First-principles data

Task: estimate the r2SCAN+U, with HSE06's ε∞ result for Ni2GeO4 (nickel germanate) (space group Fd-3m).
Answer: ε(0) 9

As measured, ScTe (P63/mmc) has a density of 5.65 g/cm³ (hexagonal, 298 K).
Q: What does DFT (r2SCAN) give for NiAs-type scandium monotelluride?
A: The density is 5.57 g/cc, the signed distance to the hull of all other phases (positive above) is -12 meV atom⁻¹, the cohesive energy E_c is 4.48 eV per atom and the DOS at E_F is 0.69 per eV per atom.